{"formula": "monoclinic ZrSnS4", "sg": "P2/m", "xc": "r2SCAN+D3(BJ)", "remark": "doubtful: the gap is so narrow that the bands may be inverted", "mean electron mass [electron masses]": 0.42}
{"formula": "GeTiO4", "sg": "Cmmm", "case": "(100) surface, 12.8 Å film", "xc": "LDA", "electron affinity [eV]": 6.48}
{"formula": "monoclinic YSc2AlN4", "sg": "Cm", "xc": "r2SCAN", "lattice constant a [Å]": 10.52, "lattice constant b [Å]": 3.163, "lattice constant c [Å]": 5.651}
{"formula": "triclinic CdIn2Se3S", "sg": "P1", "xc": "r2SCAN", "computed band gap [eV]": 1.55}
{"formula": "wurtzite CdS(11-20)", "sg": "P6_3mc", "case": "4.2-Å-thick slab", "xc": "HSE06@PBE", "ionization potential [eV]": 6.85, "expt.": "CdS (P63mc): ionisation energy 7.21 eV"}
{"formula": "trigonal CdZnO2", "sg": "P3m1", "xc": "PBE", "lattice constant a [Å]": 3.445, "lattice constant c [Å]": 17.09}
{"formula": "ZrTiNbN3", "sg": "P3m1", "case": "(11-20) surface, 9.3 Å film", "xc": "PBEsol", "work function [eV]": 3.09}
{"formula": "rhombohedral GaBSb2", "sg": "R3m", "case": "neutral Sb-site vacancy (next to 1 B and 3 Ga), 28-atom supercell", "xc": "PBE", "density of states within about 0.4 eV of the Fermi level [states/eV per atom]": 0.173}
{"formula": "monoclinic Zr2CoP(010)", "sg": "P2_1/m", "case": "5.5-Å-thick slab", "xc": "PBE", "surface energy [J/m²]": 1.95}
{"formula": "tetragonal ThOs2Si2", "sg": "I4/mmm", "case": "Ru atom occupying an Os lattice site, 1/10 substitution", "xc": "SevenNet-l3i5 (machine-learned potential)", "substitution energy [eV]": -0.46}
{"formula": "tetragonal ZrSiTe", "sg": "P4/nmm", "case": "neutral Te self-interstitial, 24-atom supercell", "xc": "PBEsol", "largest shift of a host atom [Å]": 2.207}
{"formula": "GeSb2S4", "case": "atomically thin sheet", "xc": "PBE0@PBE", "remark": "doubtful", "electron affinity [eV]": 5.42}
{"formula": "orthorhombic Ta2NbN3", "sg": "Amm2", "xc": "PBEsol", "density of states within about 0.4 eV of the Fermi level [states/eV per atom]": 0.082}
{"formula": "GaAl2AsSb2", "sg": "Imm2", "xc": "PBE", "hole mass (harmonic mean over directions) [m_e]": 0.124}
{"formula": "tetragonal CaMnSi", "sg": "P4/nmm", "xc": "PBEsol", "net moment [μB per atom]": 0.62}
{"formula": "tetragonal PtNiGeSi(110)", "sg": "P4mm", "case": "9.4-Å-thick slab", "xc": "r2SCAN", "remark": "doubtful: it includes the strain energy of another functional's geometry", "surface energy [J/m²]": 0.69}